First-principles data

* bare silicon (001) surface with a 2×1 reconstruction, band of the Si-H stretch of SiH bonded to three Si (one mode per cell) at the reacting site after the step NH3(g) → NH2* + H* (at the two atoms of one dimer (bare Si and bare Si)), 2.4 nm² cell: r2SCAN+rVV10 (remark: the product may have lower forms) mean internuclear distance r of the bonds taking part in the stretch 1.493 Å, k∥ (Cartesian, interatomic, along the bond) 16.1 eV/Å²